Simulation summary

monoclinic HfO2 (space group P21/c), S on O's site next to Zr on Hf's site, charge +1, spin 1/2, on the O site with 3 Hf at a mean 2.08 Å, about C1 symmetry, nucleus: Hf with 6 O at 2.06 to 2.18 Å and 1 S at 2.44 Å, 2.44 Å from the atom with the most spin
functional: DD-PBE0 on HSE06 geometries
remark: this charge is never the stable one
net spin within the atom's Voronoi cell: -0.002 electrons